Simulation summary

1. Al₃Ru₂ [I4/mmm, No. 139], suspended 0.75 nm diameter [100]-oriented nanowire, 10 atoms per repeat, as Al6Ru4, 300 K, current along the wire, by projection on atomic spheres: r2SCAN (remark: magnetic here, unlike the bulk, perhaps spuriously; functionals differ widely on its moments; another spin state competes) proportion of the total ballistic conductance G_bal on atoms with reduced coordination 99.0 %
2. Ag [Fm3̄m, No. 225], unsupported (111) film with a thickness of 0.71 nm, made, 3 atomic layers, with 6.9 Cl atoms/nm² adsorbed in an ordered layer on the top face, 300 K, current along [10-1], by projection on atomic spheres: r2SCAN (remark: the adsorbed atoms are so close that they probably repel and overlap) relative contribution of adsorbed chlorine to the ballistic conductance 16.2 %, ballistic conductance projected onto layer 1 from the top, normalized to the total 23.3 %, ballistic conductance projected onto layer 2 from the top, normalized to the total 30.2 %, ballistic conductance projected onto layer 3 from the top, normalized to the total 30.4 %
3. Ta₂N [P3̄m1, No. 164], unsupported (0001) film with a thickness of 1.47 nm, made, 9 atomic layers, both faces Ta-terminated and cut 1.26 Å above the next N layer, 300 K, current along [11-20], by projection on atomic spheres: r2SCAN G_layer/G_total (ballistic, layer 1 from the top, Ta) 15.0 %, G_layer/G_total (ballistic, layer 2 from the top, N) 2.1 %, G_layer/G_total (ballistic, layer 3 from the top, Ta) 15.7 %, G_layer/G_total (ballistic, layer 4 from the top, Ta) 16.2 %, G_layer/G_total (ballistic, layer 5 from the top, N) 1.8 %
4. NbSi₂ [P6₂22, No. 180], unsupported (0001) film with a thickness of 1.76 nm, made, 8 atomic layers, 300 K, current along [11-20], by projection on atomic spheres: r2SCAN relative contribution of atomic layer 1 from the top (niobium and silicon) to the ballistic conductance 23.0 %, relative contribution of atomic layer 2 from the top (niobium and silicon) to the ballistic conductance 12.5 %, relative contribution of atomic layer 3 from the top (niobium and silicon) to the ballistic conductance 8.3 %, relative contribution of atomic layer 4 from the top (niobium and silicon) to the ballistic conductance 6.1 %, relative contribution of atomic layer 5 from the top (niobium and silicon) to the ballistic conductance 7.3 %, relative contribution of atomic layer 6 from the top (niobium and silicon) to the ballistic conductance 7.0 %
5. HfSi₂ [Cmcm, No. 63], unsupported (110) film with a thickness of 1.18 nm, made, 20 atomic layers, both faces Si-terminated and cut 0.38 Å above the next Si layer, 300 K, current along [001], by projection on atomic spheres: r2SCAN G_layer/G_total (ballistic, layer 7 from the top, Si) 1.6 %, G_layer/G_total (ballistic, layer 8 from the top, Si) 1.1 %, G_layer/G_total (ballistic, layer 9 from the top, Si) 2.4 %, G_layer/G_total (ballistic, layer 10 from the top, Hf) 6.5 %
6. TiAl [P4/mmm], free-standing 1.14 nm diameter [110] nanowire, indices of the four-atom cell, 18 atoms per repeat, as Al9Ti9, 300 K, current along the wire, by projection on atomic spheres: r2SCAN (remark: magnetic here, unlike the bulk, perhaps spuriously; another spin state competes) proportion of the total ballistic conductance G_bal on atoms with reduced coordination 71.0 %
7. NiSi [Pnma], free-standing 3 nm thick (010) film, 18 atomic layers, with 3.5 H atoms/nm² adsorbed in an ordered layer on the top face, 300 K, current along [100], by projection on atomic spheres: r2SCAN relative contribution of atomic layer 18 from the top (nickel and silicon) to the ballistic conductance 7.4 %